Calculated properties

LaTh₂NbO₈ (lanthanum thorium niobium oxide) (I-42m, no. 121) by HSE06 → calculated band gap E_g 5.25 eV
Cs3Ag3Sb2 (R-3m) by HSE06 → calculated band gap E_g 1.78 eV
Cd₄Al₆O₁₃ (cadmium aluminum oxide) (R-3, no. 148) by HSE06 → calculated band gap E_g 2.90 eV
Ba₂SnTe₄ (barium tin telluride) (P2₁/m, no. 11) by r²SCAN+rVV10 → calculated band gap E_g 0.88 eV
InSeO₅H (P2₁/c, no. 14) by HSE06+D3 → calculated band gap E_g 4.55 eV
Y₁₂Hf₁₅N₂₈ (yttrium hafnium nitride) (R-3m, no. 166) by r²SCAN → calculated band gap E_g 0.00 eV
ZnZrB₂O₆ (R-3, no. 148) by HSE06 → calculated band gap E_g 5.96 eV
Ca₃Pb₄Se₇ (calcium lead selenide) (R-3m, no. 166) by HSE06 → calculated band gap E_g 1.62 eV
Ta5Ru6Sn (P2/m) by r²SCAN → calculated band gap E_g 0.00 eV
SrBi₂Se₄ (strontium bismuth selenide) (R-3m, no. 166) by r²SCAN+rVV10 → calculated band gap E_g 0.94 eV
Cd₅B₂O₆F₄ (P2₁/c, no. 14) by HSE06 → calculated band gap E_g 3.54 eV
BaPbSe₂ (barium lead selenide) (C2/c, no. 15) by HSE06 → calculated band gap E_g 2.25 eV